Computed values

Calculations on the gas-phase dissociative electron attachment e⁻ + Ru(NH2)(hfac)(CO)2 → Ru(NH2)(hfac)(CO)⁻ + CO (hfac: hexafluoroacetylacetonato) with PBE0-D3(BJ)//ωB97X-D3(BJ) (remark: not checked against measurements) yield a thermodynamic threshold energy at 0 K of -0.71 eV.